Simulation summary

Task: estimate the PBEsol on HSE06 geometries result for gold at an interstitial site in α-Al₂O₃ (R3̄c) (charge 0, spin 1/2, about C1 symmetry, nucleus: Al with 5 O at 1.79 to 1.95 Å, 2.28 Å from the atom with the most spin) (remark: this charge is never the stable one).
Answer: ²⁷Al nuclear quadrupole coupling constant (NQCC) -9.33 MHz and integrated spin magnetization in the atom's Voronoi volume 0.052 electrons

Task: estimate the PBEsol on HSE06 geometries result for a manganese dopant on an aluminum site in wurtzite AlN (P6₃mc) (charge -1, spin 5/2, about C3v symmetry, nucleus: Al with 4 N at 1.84 to 1.91 Å, 3.12 Å from the atom with the most spin, mean of 6 alike).
Answer: ²⁷Al nuclear quadrupole coupling constant (NQCC) -4.33 MHz and integrated spin magnetization in the atom's Voronoi volume 0.017 electrons